Within HSE06, a Zn substitutional on Ni (Zn_Ni) in Al₄MnNi₂ in No. 166 (1 out of 8) is found to have a largest single-site spin moment (m_max) of 3.652 Bohr magnetons.
Within vdW-DF3-opt1, the (11-20) surface of Ta3MoGa2C2 in P3m1 (7.7 Å film) is found to have a workfunction of 4.23 eV.
Within r2SCAN+D4, a Ga substitutional on Cd (Ga_Cd) in CdCs₂I₄ in No. 11 (1 out of 4) (remark: doubtful: it includes the strain energy of another functional's geometry) is found to have a substitution energy E_sub of 1.33 eV.
Within PBEsol, a neutral missing vanadium atom (Va_V) in SbSiV in No. 129 (vs. pure elements, 24 atoms/cell) is found to have an energy of formation of 2.31 eV.
Within r2SCAN, the (100) surface plane of ordered In₀.₅Al₀.₅S in No. 5 (15.0 Å thick film) (remark: doubtful: this method may have relaxed the cell to another structure than the given one) is found to have an electron affinity χ of 3.82 eV.
LiPVO4F in P-1 was studied in r2SCAN+D3(BJ)-ATM (remark: doubtful: differences from other cells or methods may come from unequal k-meshes, smearings or other settings), where its largest single-site spin moment (m_max) equals 1.657 Bohr magnetons.
The (110) surface plane of Ga₂NP in No. 26 (15.2 Å thick film) was studied in v2-sregTM, where its ionisation energy equals 5.33 eV.
Sr2Ir3AgGe4 in C222 was studied in r2SCAN+SOC, where its DOS near EF (about ±0.4 eV) equals 0.557 states/eV per atom.
An In substitutional on Sn (In_Sn) (site 2 of 2) in NbS₈Sn₂Zr in No. 6 (1 out of 8) was studied in mBEEF (remark: doubtful: it includes the strain energy of another functional's geometry), where its substitution energy E_sub equals -0.30 eV.
Au₂F₈Sb in No. 12 was studied in rev-vdW-DF2, where its enthalpy of formation equals -1.49 eV per atom.
CrMn₆Mo₃V₂ in No. 107 was studied in r2SCAN (remark: doubtful: the cells may be in different spin or electronic states, so their differences needn't come from the stated change), where its DOS near EF (about ±0.4 eV) equals 0.980 states/eV per atom and its mixing enthalpy with respect to P4/mmm VCr₂Mn₃ and P4/mmm VMo₂Mn₃ equals 93.29 meV atom⁻¹.
Within HSE06, the (100) surface plane of AgLaNiSi₂ in No. 129 (4.2 Å thick film) is found to have a calculated energy band gap of 0.00 eV.
ordered Rb₀.₅K₀.₅CdAs in No. 164 was studied in PBEsol, where its lowest Γ-point phonon frequency excluding acoustic modes (imaginary reported as negative) equals 38.84 cm-1.
Within PBEsol, a (100)-oriented film of O₂Sr (roughly 10 Å in thickness, outermost O sites occupied by Se) is found to have a calculated energy band gap of 1.38 eV.
Within optB86b-vdW, Rh₃Ti₄ in No. 148 is found to have a DOS near EF (about ±0.4 eV) of 1.109 states/eV per atom.
Within HSE06, the (100) surface of VW4Si3 in I4/mcm (9.6 Å film) is found to have a DOS near EF (about ±0.2 eV) of 0.506 states/eV per atom.
Within r2SCAN, the (112̄0) surface plane of CsLaTe₂ in No. 160 (7.0 Å thick film) is found to have an electron affinity χ of 2.49 eV.
Within SevenNet-l3i5 (machine-learned potential), a sheet of NbMoS3Se in Cm (1 layer) (remark: doubtful: it includes the strain energy of another functional's geometry) is found to have an enthalpy of formation of -0.90 eV per atom.
Ga3AlSb4 in Amm2 was studied in LDA (remark: doubtful: it includes the strain energy of another functional's geometry), where its enthalpy of formation equals -0.12 eV per atom.
Within WC, a P substitutional on O (P_O) (site 7 of 8) in CuLaO₈W₂ in No. 2 (1 out of 16) is found to have a net magnetic moment of the simulation cell (spin only) of 1 Bohr magnetons and a largest single-site spin moment (m_max) of 0.331 Bohr magnetons.
Within rev-vdW-DF2, a sheet of BiSbSeTe2 in R3m (2 layers) is found to have an electron affinity χ of 4.55 eV.
Within PBEsol, the (100) surface plane of GeIr₂LaSi in No. 107 (8.3 Å thick film) is found to have a surface energy σ of 1.75 J m-2.
Within r2SCAN, Co₃Fe₅ in No. 123 is found to have a length of lattice vector a of 5.683 Å and a c lattice constant of 2.826 Å.
Within PBEsol, the (010) surface plane of AuO₃Ra₂ in No. 71 (8.9 Å thick film) is found to have an ionisation energy of 3.20 eV.
Within r2SCAN+D3(BJ)-ATM, Ta2Pd in P4/nmm is found to have a DOS near EF (about ±0.2 eV) of 0.778 states/eV per atom.
Within vdW-DF-cx, the (112̄0) surface plane of Fe₅Ge in No. 164 (8.0 Å thick film) (remark: doubtful: it includes the strain energy of another functional's geometry) is found to have a surface energy σ of 2.70 J m-2.
A Si substitutional on In (Si_In) in C₂InSSc₄ in No. 187 (1 out of 4) was studied in r2SCAN, where its substitution energy E_sub equals 0.51 eV.
Cs2Cd2Br5Cl in I4/mmm was studied in LDA (remark: doubtful: it includes the strain energy of another functional's geometry), where its enthalpy of formation equals -1.51 eV per atom.
A neutral missing Sn atom (v_Sn) (site 1 of 2) in β-LiSn in No. 141 (24-atom simulation cell) was studied in HSEsol, where its DOS near EF (about ±0.4 eV) equals 0.278 states/eV per atom.
Within HSE06, the (101) surface of Ta5RhPt4 in P4/mmm (8.3 Å film) is found to have a DOS near EF (about ±0.2 eV) of 0.658 states/eV per atom.
A Ru substitutional on Co (Ru_Co) in BaCoGa₆ in No. 123 (1 out of 4) was studied in r2SCAN (remark: doubtful: two programs disagree under PBEsol), where its c lattice constant equals 8.227 Å.
Co₂Sc₃Zr₂ in No. 12 was studied in r2SCAN, where its DOS near EF (about ±0.2 eV) equals 0.964 states/eV per atom.